Calculated properties

vdW-DF3-opt1 run on BaAl in R-3m, no. 166, gallium incorporated on the aluminum sublattice (GaAl), 1 in 14 finished: calculated gap between the highest occupied and lowest unoccupied levels = 0.000 eV
HSE06 hybrid DFT run on Ga3N2P (100) in C2, no. 5, 5.1 Å film finished: calculated lowest direct bandgap = 2.354 eV
HSE06 hybrid DFT run on Sr4Pd6Cu2SnSb7 in P1, no. 1, close pair (remark: doubtful: it includes the strain energy of another functional's geometry) finished: defect pairing energy (negative when pairing is favourable) = -0.024 eV
r2SCAN meta-GGA run on Hg4Zn4SeSTe6 in P1, no. 1 finished: mixing enthalpy with respect to Cm Hg2Zn2STe3 and Cm Hg2Zn2SeTe3 = 0.002 meV/atom
GGA-PBEsol run on TiTa8 (100) in I4/mmm, no. 139, 14.7 Å film finished: surface energy σ = 2.77 J m⁻²
rev-vdW-DF2 run on ZrNbAlC in P-3m1, no. 164, silicon incorporated on the aluminum sublattice (SiAl), 1 in 8 finished: average DOS within approximately ±0.4 eV of the Fermi level = 0.380 states/eV per atom
PET-OMat-S (machine-learned potential) run on La6YS8 in I4/mmm, neutral Y-on-La antisite, 30-atom cell, from the pure elements finished: formation energy = 0.37 eV
PET-OMAD-S (machine-learned potential) run on Hf4NbC2N3 (110) in I4mm, no. 107, 4.5 Å film finished: surface energy σ = 1.62 J m⁻²
BEEF-vdW run on CdHgSSe in P3m1, no. 156, phosphorus incorporated on the sulfur sublattice (PS) (next to 4 Cd), 1 in 9 finished: calculated gap between the highest occupied and lowest unoccupied levels = 0.000 eV
HSE06 hybrid DFT run on SiGe in P21/m, no. 11, gallium incorporated on the silicon sublattice (GaSi) (next to 1 Ge and 3 Si), 1 in 16 finished: calculated widest band gap in the vicinity of the Fermi level = 0.931 eV, calculated gap between the highest occupied and lowest unoccupied levels = 0.000 eV; vs measured: Si0.5Ge0.5 (alloy, amorphous): optical gap 1.45 eV (film, hydrogenated a-Si,Ge:H, about 50 at.% Ge, glow discharge, Tauc plot)
r2SCAN+SOC run on LaRhIn in P31m, no. 157, neutral indium vacancy (VIn), 27-atom cell, from the pure elements finished: formation energy = 1.89 eV
r2SCAN+rVV10 run on MnFe4Co in P3m1, no. 156, neutral manganese on the cobalt site (MnCo), 54-atom cell finished: average DOS within approximately ±0.4 eV of the Fermi level = 1.245 states/eV per atom
r2SCAN+SOC run on YAgS2 in P-421m finished: cell volume per atom = 21.9 Å3/atom
GGA-PBEsol run on ZrTi3Au4In8 in I4/mmm, no. 139 finished: cell volume per atom = 19.0 Å3/atom
r2SCAN meta-GGA run on Y6In5Ga in C2/m, no. 12, neutral yttrium vacancy (VY) (next to 1 Ga, 7 In and 6 Y), 36-atom cell finished: average DOS within approximately ±0.4 eV of the Fermi level = 0.544 states/eV per atom
HSE06 hybrid DFT run on gamma-Nb4N3 in I4/mmm, no. 139 finished: average DOS within approximately ±0.4 eV of the Fermi level = 0.305 states/eV per atom